First-principles data

Within MACE-MPA-0 (machine-learned potential), CsInTe2 in I-4m2 is found to have a bulk modulus of 19 GPa.

Within PBEsol, MgZn4O5 in R3m (remark: doubtful) is found to have a mean electronic relative permittivity of 4.876, a mean lattice thermal conductivity at 300 K of 31.51 W/(m K), a lattice thermal conductivity across the c axis at 300 K of 35.88 W/(m K), a lattice thermal conductivity along the c axis at 300 K of 22.77 W/(m K), a mean lattice thermal conductivity at 300 K with a single isotope of each element of 34.29 W/(m K) and a long-wavelength refractive index (mean over directions) of 2.208.

Within MACE-MPA-0 (machine-learned potential), LaAgOSe in P4/nmm (+2% uniaxial strain along [001], other dimensions held) (remark: without LO-TO splitting) is found to have a highest zone-center phonon frequency of 420 cm-1.

Hf<sub>3</sub>P<sub>4</sub>Ta in No. 156 was studied in r2SCAN+rVV10, where its density of states within about 0.2 eV of the Fermi level equals 0.313 states/eV per atom.

Within HSE06, Hf<sub>2</sub>NbRh<sub>6</sub>Zn<sub>3</sub> in No. 71 is found to have a volume of 14.9 Å³/atom.

GeIrSiTi in No. 99 was studied in PBEsol, where its elastic constant C44 equals 47.69 GPa, its Drude plasma energy (mean over directions) equals 4.603 eV, its Drude plasma energy (in the basal plane) equals 4.769 eV, its Drude plasma energy (along c) equals 4.251 eV, its resistivity times mean free path, ρλ (mean over directions) equals 11.92 10⁻¹⁶ Ω m² and its resistivity times mean free path, ρλ (in the basal plane) equals 11.56 10⁻¹⁶ Ω m².

Hg<sub>3</sub>Mn<sub>3</sub>Se<sub>4</sub>Te<sub>2</sub> in No. 156 was studied in MACE-MPA-0 (machine-learned potential) (remark: not the ground state; without LO-TO splitting), where its highest zone-center phonon frequency equals 211 cm-1.

Within PBEsol, CaPt<sub>2</sub>SnTi in No. 119 is found to have a bulk modulus of 119 GPa.

Sc5In3N8 in Immm was studied in PBEsol, where its bulk modulus equals 198 GPa.

Within LDA, BePbSnTe<sub>3</sub> in No. 44 (remark: doubtful: it includes the strain energy of another functional's geometry) is found to have a formation energy of -0.10 eV/atom.

Within TASK, ErMnIr4 in F-43m (on the lattice of ErMnCo4) is found to have a calculated band gap of 0.00 eV.

VCo3Al2 in P4/mmm (+1.2% uniaxial strain along [001]) was studied in r2SCAN (remark: doubtful: the cells may be in different spin or electronic states, so their differences needn't come from the stated change), where its lowest optical phonon at the zone centre (negative if imaginary) equals 157.8 cm⁻¹.

Within r2SCAN, Hf<sub>10</sub>PbSi in No. 12 (remark: without LO-TO splitting) is found to have a highest zone-center phonon frequency of 226 cm-1.

BrCl<sub>2</sub>Rb<sub>3</sub> in No. 164 was studied in PBEsol (remark: doubtful), where its hole mass (harmonic mean over directions) equals 2.351 m_e.

CrHf<sub>2</sub>N<sub>3</sub> in No. 71 (-0.75% biaxial strain in the (001) plane) was studied in PBEsol, where its density of states within about 0.2 eV of the Fermi level equals 0.304 states/eV per atom, its spin polarisation near the Fermi level equals -23.72 %, its largest spin moment on one atom equals 2.094 μB, its energy relative to the unstrained cell equals 1.850 meV/atom and its mean in-plane stress, positive in tension equals -3.898 GPa.

AuMoRu in No. 107 was studied in LAK, where its volume equals 16.5 Å³/atom.

Within HSE06, Cs2MoF5 in P4/mmm (+0.75% biaxial strain in the (001) plane) (remark: not the ground state) is found to have a lattice constant a of 6.807 Å, a lattice constant c of 4.161 Å, a density of 3.934 g/cm³, a mean distance to the nearest neighbour of 2.333 Å, a shortest distance from F to its first shell of neighbours of 2.036 Å and a longest distance from F to its first shell of neighbours of 2.081 Å.

AlAs<sub>3</sub>In<sub>3</sub>P in No. 156 was studied in r2SCAN (remark: without LO-TO splitting), where its highest zone-center phonon frequency equals 369 cm-1.

Within PBEsol, Al2CO in P-4m2 (remark: doubtful) is found to have a static dielectric constant of 11.6.

Within rev-vdW-DF2, AlSeSi in No. 166 (on the lattice of AlSiS) is found to have a calculated smallest direct gap of 1.848 eV.

MgNaAgSnS4 in I-4 was studied in HSE06, where its calculated band gap equals 2.58 eV.

WC-type zirconium monotelluride (+2.4% biaxial strain in the (10-10) plane) was studied in PET-OMat-S (machine-learned potential), where its lowest optical phonon at the zone centre (negative if imaginary) equals 189.7 cm⁻¹.

BrClH<sub>2</sub>O<sub>2</sub>PbSr in No. 8 (+1% uniaxial strain along [100]) was studied in MS0, where its volume equals 19.1 Å³/atom.

Within LDA+U, ZnSiN2 in I-42d (+1% biaxial strain in the (110) plane) is found to have a calculated smallest direct gap of 3.548 eV.